compound, symmetry, system, experiment, theory, result
NbW2CN2, #156, -, -, PBE, a-axis length 2.927 Å; lattice constant c 8.620 Å
Pt2ZnAg, P4/mmm, "Mg substituting for Ag, 1 in 8", -, PBEsol, a-axis length 3.964 Å; lattice constant c 3.789 Å; mean dopant–neighbour distance over the 12 closest atoms 2.751 Å; lattice volume change on a per-atom basis -0.293 %
B3NP2, #44, -, -, r2SCAN, a-axis length 3.009 Å; cell length b 9.035 Å; lattice constant c 4.244 Å; volumetric mass density 3.119 g/cm3; average nearest-neighbor distance ⟨dNN⟩ 1.724 Å; minimum atomic pair distance r_min 1.584 Å
ordered LiFeP0.5As0.5, #99, "Mg_Li center (next to 4 As, 4 Fe and 1 P), with 25% magnesium", -, PBEsol, a-axis length 3.758 Å; lattice constant c 5.877 Å; mean dopant–neighbour distance over the 9 closest atoms 2.763 Å; lattice volume change on a per-atom basis 1.141 %
ordered Cd0.25Mg0.75O, #115, -, -, r2SCAN, a-axis length 3.301 Å; lattice constant c 9.442 Å
Ti2CN, #123, -, -, PBE, a-axis length 3.033 Å; lattice constant c 4.288 Å
B2 HfCo, -, -, "a = 3.165 Å (primitive cubic, powder, mechanically alloyed)", PBEsol, a-axis length 3.112 Å; volumetric mass density 13.08 g/cm3; average nearest-neighbor distance ⟨dNN⟩ 2.695 Å; minimum atomic pair distance r_min 2.695 Å
Ni3Ti-type HfPt3, -, -, "a = 5.636, c = 9.208 Å (DO24)", r2SCAN, a-axis length 5.667 Å; lattice constant c 9.257 Å
FePdSi2, #4, -, -, PBE, a-axis length 4.639 Å; cell length b 4.643 Å; lattice constant c 4.656 Å; volumetric mass density 7.239 g/cm3; average nearest-neighbor distance ⟨dNN⟩ 2.368 Å; lattice angle β of the conventional cell 92.13 degrees
ordered CdS0.2Se0.8, #160, "Al_Cd center (site 1 of 5), with 6.67% aluminum", -, PBE, a-axis length 4.345 Å; lattice constant c 53.09 Å; mean dopant–neighbour distance over the 4 closest atoms 2.424 Å; lattice volume change on a per-atom basis -0.348 %
ordered Sc0.5In0.125Al0.25Ga0.125N, #10, "Zn_Al center, 1 of 4 replaced", -, PBEsol, a-axis length 5.400 Å; cell length b 3.093 Å; lattice constant c 10.29 Å; mean dopant–neighbour distance over the 6 closest atoms 2.222 Å; lattice volume change on a per-atom basis 0.976 %
Li5GaN2Te, #123, "Cl_Te center, 1 of 4 replaced", -, PBEsol, a-axis length 4.305 Å; lattice constant c 7.389 Å; mean dopant–neighbour distance over the 12 closest atoms 2.862 Å; lattice volume change on a per-atom basis -1.439 %
ScBiSb2Te6, -, sheet, -, PBEsol, a-axis length 4.217 Å; cell length b 7.366 Å; thickness between the outermost atoms 7.322 Å
Hf9Si9C17P, R3m, -, -, r2SCAN, a-axis length 10.16 Å; lattice constant c 16.31 Å
Ta2WMo2, #69, -, -, r2SCAN, a-axis length 3.189 Å; cell length b 4.609 Å; lattice constant c 22.60 Å; volumetric mass density 14.75 g/cm3; average nearest-neighbor distance ⟨dNN⟩ 2.729 Å; minimum atomic pair distance r_min 2.701 Å
Ga3AsSb2, Cm, -, -, PBE, a-axis length 7.421 Å; cell length b 12.86 Å; lattice constant c 4.295 Å